According to HSE06 on r²SCAN+rVV10 geometries, tetragonal P42/nmc Hf$_{0.5}$Zr$_{0.5}$O$_2$ with Gd substituting 6.25% of the cation sites and charge-compensating vacancies on 1.56% of the O sites (film constrained in plane to the (001) net of the polar phase, biaxially strained by +1%, own lowest-energy orientation, alloy modeled by one Hf$_{15}$Zr$_{15}$Gd$_2$O$_{63}$ SQS) (remark: the same calculation in r2SCAN+rVV10 missed its lab check; the tetragonal cell is distorted, and is tetragonal only on average) has a ΔE vs. polar Pca21 film of 24.8 meV per formula unit.
At the DFT (LDA) level, Ca:HfO$_2$ in the antipolar Pbca phase, 3.12 cation% Ca, with compensating V_O on 1.56% of O sites (film constrained in plane to the (111) net of the polar phase, biaxially strained by +1%, own lowest-energy orientation, alloy modeled by one Hf$_{31}$CaO$_{63}$ SQS) (remark: not checked against measurements) shows a ΔE vs. polar Pca21 film of -11.1 meV per formula unit.
At the DFT (r2SCAN) level, tetragonal (P42/nmc) HfO2 with uncompensated vacancies on 1.56% of the O sites (clamped to the polar phase's (001) plane at -2% biaxial strain, in its own lowest orientation, Hf32O63 cell) (remark: the same calculation in r2SCAN+rVV10 missed its lab check) shows a ΔE vs. polar Pca21 film of 72.0 meV per formula unit.
At the HSE06 on r²SCAN+rVV10 geometries level, antipolar o-HfO$_2$ (Pbca) with Ce substituted at 6.25% of the cation sites (film constrained in plane to the (001) net of the polar phase, biaxially strained by 0%, own lowest-energy orientation, alloy modeled by one Hf$_{30}$Ce$_2$O$_{64}$ SQS) (remark: not checked against measurements) shows a ΔE vs. polar Pca21 film of -6.5 meV per formula unit.
According to r²SCAN+rVV10, orthorhombic Pca2₁ HfO$_2$ (lattice-matched to the polar phase's (001) plane under -2% biaxial strain, in its own preferred orientation by energy) (remark: not checked against measurements) has a ΔE vs. polar Pca21 film of -24.0 meV per formula unit.
According to r²SCAN+rVV10, tetragonal (P42/nmc) HfO2 with Mg on 3.12% of the cation sites and compensating vacancies on 1.56% of the O sites (clamped to the polar phase's (111) plane at -2% biaxial strain, in its own lowest orientation, one quasi-random Hf31MgO63 cell) (remark: this method missed its lab check; the tetragonal cell is distorted, and is tetragonal only on average) has a ΔE vs. polar Pca21 film of 38.4 meV per formula unit.
According to r²SCAN+rVV10, monoclinic (P21/c) HfO2 with Ba on 3.12% of the cation sites and compensating vacancies on 1.56% of the O sites (clamped to the polar phase's (001) plane at +3% biaxial strain, in its own lowest orientation, one quasi-random Hf31BaO63 cell) (remark: not checked against measurements) has a ΔE vs. polar Pca21 film of -88.2 meV per formula unit.
At the r²SCAN+rVV10 level, orthorhombic Pca2₁ Hf$_{0.5}$Zr$_{0.5}$O$_2$ (film constrained in plane to the (001) net of the polar phase, biaxially strained by +3%, own lowest-energy orientation, alloy modeled by one Hf$_{16}$Zr$_{16}$O$_{64}$ SQS) (remark: not checked against measurements) shows a ΔE vs. polar Pca21 film of -21.5 meV per formula unit.
At the DFT (LDA) level, antipolar orthorhombic (Pbca) ZrO2 with Ti on 6.25% of the cation sites (clamped to the polar phase's (111) plane at +1% biaxial strain, in its own lowest orientation, one quasi-random Zr30Ti2O64 cell) (remark: not checked against measurements) shows a ΔE vs. polar Pca21 film of -4.4 meV per formula unit.
At the DFT (r2SCAN) level, Mg-doped m-Hf$_{0.5}$Zr$_{0.5}$O$_2$ (P21/c), 3.12 cat% Mg, with 1.56% compensating O vacancies (film constrained in plane to the (001) net of the polar phase, biaxially strained by 0%, own lowest-energy orientation, alloy modeled by one Zr$_{16}$Hf$_{15}$MgO$_{63}$ SQS) (remark: not checked against measurements) shows a ΔE vs. polar Pca21 film of -45.9 meV per formula unit.
According to DFT (LDA), Ba-doped polar orthorhombic ZrO$_2$ (Pca2₁) with Ba on 3.12% of cation sites and charge-compensating vacancies on 1.56% of O sites (film constrained in plane to the (001) net of the polar phase, biaxially strained by +2%, own lowest-energy orientation, alloy modeled by one Zr$_{31}$BaO$_{63}$ SQS) (remark: not checked against measurements) has a ΔE vs. polar Pca21 film of -14.3 meV per formula unit.
At the r²SCAN+rVV10 level, antipolar orthorhombic (Pbca) ZrO2 (clamped to the polar phase's (111) plane at +2% biaxial strain, in its own lowest orientation) (remark: not checked against measurements) shows a ΔE vs. polar Pca21 film of -2.2 meV per formula unit.
According to DFT (r2SCAN), Sc-doped m-ZrO$_2$ (P21/c), 6.25 cat% Sc, with 1.56% compensating O vacancies (film constrained in plane to the (001) net of the polar phase, biaxially strained by 0%, own lowest-energy orientation, alloy modeled by one Zr$_{30}$Sc$_2$O$_{63}$ SQS) (remark: not checked against measurements) has a ΔE vs. polar Pca21 film of -42.9 meV per formula unit.
According to DFT (r2SCAN), antipolar orthorhombic (Pbca) ZrO2 with Mg on 3.12% of the cation sites and compensating vacancies on 1.56% of the O sites (clamped to the polar phase's (001) plane at +2% biaxial strain, in its own lowest orientation, one quasi-random Zr31MgO63 cell) (remark: not checked against measurements) has a ΔE vs. polar Pca21 film of -12.7 meV per formula unit.
According to DFT-PBEsol, polar orthorhombic (Pca21) Hf0.5Zr0.5O2 with Ge on 6.25% of the cation sites (clamped to the polar phase's (001) plane at -2% biaxial strain, in its own lowest orientation, one quasi-random Hf15Zr15Ge2O64 cell) (remark: not checked against measurements) has a ΔE vs. polar Pca21 film of -10.4 meV per formula unit.
According to HSE06 on r²SCAN+rVV10 geometries, monoclinic P21/c ZrO$_2$ doped with 6.25% Ce on the cation sites (film constrained in plane to the (111) net of the polar phase, biaxially strained by -3%, own lowest-energy orientation, alloy modeled by one Zr$_{30}$Ce$_2$O$_{64}$ SQS) (remark: not checked against measurements) has a ΔE vs. polar Pca21 film of 7.5 meV per formula unit.
According to DFT-PBEsol, antipolar o-Hf$_{0.5}$Zr$_{0.5}$O$_2$ (Pbca) with Ce substituted at 6.25% of the cation sites (film constrained in plane to the (001) net of the polar phase, biaxially strained by -2%, own lowest-energy orientation, alloy modeled by one Hf$_{15}$Zr$_{15}$Ce$_2$O$_{64}$ SQS) (remark: not checked against measurements) has a ΔE vs. polar Pca21 film of -38.3 meV per formula unit.
At the r²SCAN+rVV10 level, antipolar orthorhombic (Pbca) HfO2 with Al on 6.25% of the cation sites and compensating vacancies on 1.56% of the O sites (clamped to the polar phase's (111) plane at -2% biaxial strain, in its own lowest orientation, one quasi-random Hf30Al2O63 cell) (remark: not checked against measurements; the polar phase is strongly distorted) shows a ΔE vs. polar Pca21 film of -3.5 meV per formula unit.
According to r²SCAN+rVV10, Ca:Hf$_{0.5}$Zr$_{0.5}$O$_2$ in the antipolar Pbca phase, 3.12 cation% Ca, with compensating V_O on 1.56% of O sites (film constrained in plane to the (111) net of the polar phase, biaxially strained by +3%, own lowest-energy orientation, alloy modeled by one Zr$_{16}$Hf$_{15}$CaO$_{63}$ SQS) (remark: not checked against measurements) has a ΔE vs. polar Pca21 film of 3.2 meV per formula unit.
At the HSE06 on r²SCAN+rVV10 geometries level, Y-doped polar orthorhombic Hf$_{0.5}$Zr$_{0.5}$O$_2$ (Pca2₁) with Y on 6.25% of cation sites and charge-compensating vacancies on 1.56% of O sites (film constrained in plane to the (001) net of the polar phase, biaxially strained by 0%, own lowest-energy orientation, alloy modeled by one Hf$_{15}$Zr$_{15}$Y$_2$O$_{63}$ SQS) (remark: not checked against measurements) shows a ΔE vs. polar Pca21 film of 0.0 meV per formula unit.
According to DFT-PBEsol, antipolar orthorhombic (Pbca) ZrO2 with Y on 6.25% of the cation sites and compensating vacancies on 1.56% of the O sites (clamped to the polar phase's (111) plane at -1% biaxial strain, in its own lowest orientation, one quasi-random Zr30Y2O63 cell) (remark: not checked against measurements) has a ΔE vs. polar Pca21 film of -7.2 meV per formula unit.
According to r²SCAN+rVV10, tetragonal P42/nmc Hf$_{0.5}$Zr$_{0.5}$O$_2$ with Al substituting 6.25% of the cation sites and charge-compensating vacancies on 1.56% of the O sites (film constrained in plane to the (111) net of the polar phase, biaxially strained by -2%, own lowest-energy orientation, alloy modeled by one Hf$_{15}$Zr$_{15}$Al$_2$O$_{63}$ SQS) (remark: this method missed its lab check; the polar phase is strongly distorted; the tetragonal cell is distorted, and is tetragonal only on average) has a ΔE vs. polar Pca21 film of -13.6 meV per formula unit.
At the DFT (LDA) level, Sc:Hf$_{0.5}$Zr$_{0.5}$O$_2$ in the antipolar Pbca phase, 6.25 cation% Sc, with compensating V_O on 1.56% of O sites (film constrained in plane to the (001) net of the polar phase, biaxially strained by 0%, own lowest-energy orientation, alloy modeled by one Hf$_{15}$Zr$_{15}$Sc$_2$O$_{63}$ SQS) (remark: not checked against measurements) shows a ΔE vs. polar Pca21 film of -11.9 meV per formula unit.
At the HSE06 on r²SCAN+rVV10 geometries level, polar orthorhombic (Pca21) ZrO2 with Ge on 6.25% of the cation sites (clamped to the polar phase's (001) plane at +1% biaxial strain, in its own lowest orientation, one quasi-random Zr30Ge2O64 cell) (remark: not checked against measurements) shows a ΔE vs. polar Pca21 film of -4.7 meV per formula unit.
At the DFT-PBEsol level, antipolar orthorhombic (Pbca) ZrO2 with Al on 6.25% of the cation sites and compensating vacancies on 1.56% of the O sites (clamped to the polar phase's (111) plane at +2% biaxial strain, in its own lowest orientation, one quasi-random Zr30Al2O63 cell) (remark: not checked against measurements; the polar phase is strongly distorted) shows a ΔE vs. polar Pca21 film of 34.2 meV per formula unit.